Computed values

formula	space group	system	theory	remark	isotropic part of the ²⁹Si hyperfine tensor [MHz]	anisotropic part b of the silicon-29 hyperfine interaction (where A∥ = a + 2b) [MHz]
diamond cubic Si	Fd-3m	Al on Si's site next to a vacancy of Si, charge -1, spin 1, about D3d symmetry, nucleus: Si with 3 Si at 2.35 to 2.41 Å and 1 Al at 2.76 Å, with the most spin, mean of 6 alike	DD-PBE0 on HSE06 geometries	the ground state is unsure; the isotropic part lacks core polarization	-76.9	-9.28